At the r2SCAN meta-GGA level, Ag₂MgSnS₄ [#121] (no spin) shows a mean atomic volume of 23.9 Å³ per atom.

According to evGW0, Na₇Al₂Sb₅ [#11] has a calculated VBM–CBM gap of 1.16 eV.

At the r2SCAN meta-GGA level, ErFe₂Co₃ [#191] shows a formation energy per atom of -0.18 eV/atom.

According to r2SCAN meta-GGA, Li5Ti7O16 [Pnnm] has a calculated minimum direct band gap of 0.07 eV.

According to the study of a defect (r2SCAN+rVV10, against HSE06's band edges), interstitial Co in HoSeBr [Pmmn] has a formation energy of the defect with the Fermi level at mid-gap, under growth conditions that favour it of 1.19 eV and a ΔEf of the interstitial (EF at mid-gap, μ of the pure element) of 1.19 eV.

According to r2SCAN meta-GGA, the (10-14) Ba₃Ru₂O₉ surface [#166] has a surface energy γ of 0.43 J/m2.

According to r2SCAN meta-GGA, MnFe₂Ge₃ [#65] has a formation energy E_f of the most favorable swap defect between two different elements of 0.01 eV.

At the HSE06 hybrid DFT level, lanthanum diphosphide [#9] shows a calculated VBM–CBM gap of 1.02 eV.

At the r2SCAN meta-GGA level, Ru₂Ir [#63] shows a G-modulus of 196 GPa and an elastic modulus (E) of 496 GPa.

At the r2SCAN+rVV10, against HSE06's band edges level, Bi substituting for Se (BiSe) in Mg₂CdSeS₂ [#36] shows an EC − ED of 2.03 eV.

According to RPA, on RPBE's structures, the (011) surface of MnP-type PtGe [Pnma] has an adsorption energy ΔE_ads of H at the random-phase approximation (RPA) level of -0.22 eV.

According to r2SCAN meta-GGA, MgPd6Pb [P4/mmm] has a B0 of 145 GPa.

At the r2SCAN meta-GGA level, LiMgAs [F-43m] shows a calculated VBM–CBM gap of 1.96 eV.

At the r2SCANh level, Ga₁₆Al₁₆As₃₁P [#42] shows a magnetic moment of 0.00 μ_B/atom.

At the HSE06, as a correction to r2SCAN+rVV10 level, the (0001) aluminum monosulfide surface [#194] shows an ionisation potential at the HSE06 level of 6.20 eV and an electron affinity χ calculated with HSE06 of 4.20 eV.

At the r2SCANh level, PbMg16Ti7O32 [C2] shows a formation energy per atom of -3.04 eV/atom.